formula	space group	case	theory	remark	result
L10 InMg	-	-	TPSS	doubtful	average v_F 12.70 10⁵ m/s
BeMn3Se4	R3m, #160	using the BeZn3Se4 cell parameters	DFT (r2SCAN)	-	max. atomic spin moment m_s 4.434 Bohr magnetons
HfPt	P21/m	-	vdW-DF2	-	computed band gap E_g 0.0 eV
GaAl2NP2	Cm, #8	-	DFT (r2SCAN)	-	average electron effective mass 0.38 mₑ
Pt7Ga	Fm-3m, #225	-	DFT (r2SCAN)	-	room-temperature resistivity 26 micro-ohm cm
ordered SrMgAgSi1.5Ge0.5	C2, #5	-	DFT-PBEsol	-	electronic DOS in a window of about ±0.2 eV centered on the Fermi energy 0.227 states/eV per atom; shear modulus (VRH average) 46.13 GPa; VRH Young's modulus 112.1 GPa; VRH Poisson's ratio 0.215; polycrystalline longitudinal sound velocity 5.153 km/s; speed of sound (shear waves, polycrystal) 3.105 km/s
Pt8NiAg	P2/m, #10	-	optPBE-vdW	-	volume 16 A^3/atom
ZnCdO2	P-6m2	-	hybrid DFT (HSE06)	doubtful: the cell and its end members may not have kept one structure	mixing energy relative to CdO and ZnO in the P63/mmc structure 121.1 meV per atom
Ag5AlF8	C2/m, #12	-	DFT-PBEsol	doubtful	directional harmonic mean hole mass ⟨1/m_h*⟩⁻¹ 2.727 mₑ
InGa2SbAs2	Imm2, #44	-	DFT (LDA)	-	computed band gap E_g 0.0 eV
GeSb2S4	R-3m, #166	(0001) in-plane biaxial strain of -1%	rVV10	-	volume 24 A^3/atom
Sr2PtH4	I4/mmm	+2% biaxial strain in the (001) plane	optB88-vdW	without LO-TO splitting	highest-frequency Γ mode without LO–TO splitting 1984 cm⁻¹
BaIr	R-3m, #166	8 GPa	vdW-DF	-	volume 26 A^3/atom
Ti3Ru	P4/mmm, #123	-	hybrid DFT (HSE06)	-	electronic DOS in a window of about ±0.2 eV centered on the Fermi energy 0.819 states/eV per atom; average v_F 3.556 10⁵ m/s
SrAuCuGe2	I-4m2	-	DFT-PBEsol	-	electronic DOS in a window of about ±0.2 eV centered on the Fermi energy 0.314 states/eV per atom; free-carrier plasma energy averaged over all directions 5.678 eV; ħω_p,ab 5.073 eV; ħω_p,c 6.727 eV; ⟨ρλ⟩ (orientational average) 13.76 10⁻¹⁶ Ω m²; basal-plane resistivity scaling figure of merit (ρ_0λ) 16.33 10⁻¹⁶ Ω m²
ordered In0.5Ga0.25Al0.25P0.75As0.25	Cm, #8	-	MACE-MPA-0 (machine-learned potential)	-	lowest zone-centre optic mode frequency (negative when imaginary) 66.60 cm⁻¹